Computed values

Within OFR2, CaY2Ru (P4/mmm, #123) is found to have a DOS within ~0.2 eV of E_F of 0.717 states/eV per atom.